Cu2SrSiS3Se [#1], +0.8% biaxial strain in the (001) plane by PET-OMat-S (machine-learned potential) → strain-induced change in total energy 1.075 meV atom⁻¹, ⟨σ_∥⟩ (tension positive) 0.917 GPa
In3BP4 [#25] by GFN1-xTB (tight binding) (remark: without LO-TO splitting) → top zone-centre optical mode 612 cm⁻¹
Cu3Au-type NiPt3, +6.75% shear strain between [110] and [001] by PBEsol (remark: without LO-TO splitting) → top zone-centre optical mode 226 cm⁻¹
CaCu2Ga3 [P6/mmm] by PBEsol → elastic stiffness c33 200.7 GPa, elastic stiffness c44 58.68 GPa, intraband plasma frequency ω_p (isotropic average) 6.170 eV, in-plane Drude plasma frequency 6.213 eV, intraband plasma energy for polarisation parallel to the c axis 6.081 eV, direction-averaged ρλ 12.83 10⁻¹⁶ Ω m²
NbTaVC3 [#99] by r²SCAN+rVV10 → DOS within ~0.4 eV of E_F 0.439 states/eV per atom
PdMo3Se8 [#148] by r²SCAN → incompressibility 100 GPa
InAgZr4 [#10] by r²SCAN → average volume per atom 21.8 Å3/atom
ordered In0.5Ga0.5Sb [#26] by r²SCAN → average volume per atom 31.9 Å3/atom
ZnCd3S3Te [#156], +1.5% biaxial strain in the (0001) plane by BEEF-vdW → strain-induced change in total energy 2.474 meV atom⁻¹, ⟨σ_∥⟩ (tension positive) 1.081 GPa
WTaSe3Te [#6] by LDA → DOS within ~0.4 eV of E_F 0.471 states/eV per atom
Sc4AsSe3 [#65] by PBEsol → Debye temperature derived from elastic moduli 382.4 K
InPt2Sc3 [#123] by r²SCAN → DOS within ~0.2 eV of E_F 0.577 states/eV per atom, intraband plasma frequency ω_p (isotropic average) 5.398 eV, in-plane Drude plasma frequency 5.627 eV, intraband plasma energy for polarisation parallel to the c axis 4.907 eV, direction-averaged ρλ 11.08 10⁻¹⁶ Ω m², in-plane ρλ product 10.40 10⁻¹⁶ Ω m²
Ga3AlN3As [Pm], on the lattice of In3AlN3As by PBEsol → lowest ω_opt(Γ) (< 0 if imaginary) 86.53 cm⁻¹
CdSrSSe [#160] by r²SCAN (remark: without LO-TO splitting) → top zone-centre optical mode 223 cm⁻¹
In2Ir2Sr [#139] by PBEsol → in-plane ρλ product 19.30 10⁻¹⁶ Ω m², out-of-plane (c-axis) ρλ product 13.82 10⁻¹⁶ Ω m², isotropic Poisson ratio (VRH) 0.367, v_L (polycrystal) 3.784 km s⁻¹, polycrystalline transverse sound velocity 1.736 km s⁻¹, Debye temperature derived from elastic moduli 207.8 K
GaRhRuHf [#216] by MS0 → DOS within ~0.2 eV of E_F 0.073 states/eV per atom